DFT results

r²SCAN+rVV10 gives Ag2PS5 (space group Cm) a real part of the dielectric constant at a wavelength of 633 nm of 5.6 and an imaginary part of the dielectric constant at a wavelength of 633 nm of 1.8. r²SCAN predicts that orthorhombic Sc3Se4 (space group Cmmm) has a perceptual lightness L* of 59, an a* value of -5, a b* value of -8 and a CIELAB chroma C* of 9. r²SCAN+U predicts that orthorhombic HfCoSr4O8 (space group Cmmm) has a closest Co–O contact distance of 1.86 Å, a closest Hf–O contact distance of 2.03 Å and a closest Sr–O contact distance of 2.42 Å. r²SCAN+rVV10 predicts that CsLiPbSe2 (space group C2/m) has a convex hull distance ΔE_hull of 28 meV/atom, a crystal binding energy relative to isolated atoms of 3.27 eV per atom, a theoretical density of 4.98 g/cm^3 and a ΔH_f (incl. SOC) of -1.057 eV per atom.